DFT results

With DFT (PBEsol), we obtain for LaIr<sub>2</sub>Sn<sub>2</sub> [I4/mmm, #139] a formation energy from the elements of -0.50 eV atom⁻¹. With PET-MAD-S 1.6 (machine-learned potential), we obtain for InSbTe<sub>3</sub> [Cmm2, #35] (remark: doubtful: it includes the strain energy of another functional's geometry) a total energy with respect to the Cmc21-ordered phase of 4.886 meV per atom. Calculations on PtMoS<sub>4</sub> [C2/m, #12] with GFN1-xTB (tight binding) (remark: doubtful: it relaxed to a cell whose proportions differ from the given one's by over 8%; without LO-TO splitting) yield a top zone-centre optical mode of 312 1/cm. With DFT (PBEsol), we obtain for Cu<sub>2</sub>MgSnSTe<sub>3</sub> [Cm, #8] a mean atomic volume of 26.8 A^3/atom.